DFT results

[LAK on r2SCAN geometries] 3C-SiC (F-43m) with N on 6.25% of the C sites (3.0×10²¹ cm⁻³), periodic array of neutral dopants, at the undoped r2SCAN lattice, no spin-orbit coupling (remark: the same calculation in HSE06 missed its lab check): calculated change in E_g on adding as many electrons to the undoped host in jellium = -0.103 eV, optical mass of the pristine host at the same free-electron density with compensating jellium = 0.414 m_0, bare free-carrier plasmon energy of the impurity-free host with the same number of added electrons in jellium = 3.17 eV